Task: estimate the transition-state theory on optB88-vdW//r2SCAN+rVV10 result for the reaction C2H5O* + H2 → EtOH + H* at a full inhibitor layer of ethanol (bound by EtOH + OH* → C2H5O* + H2O; 3.4 per nm²) on a-SiO2 with a surface OH coverage of 4.1 per nm² (1.45 nm² periodic slab, gas held at 10 Pa) (remark: r2SCAN+rVV10 missed its lab check on layers' densities and losses; one patch of a glass that a learned potential made; the slab has a lower form).
Answer: Arrhenius activation energy for product desorption into the gas phase at 250 °C 0.48 eV and base-10 logarithm of the product desorption rate constant in s⁻¹ at 250 °C 11.3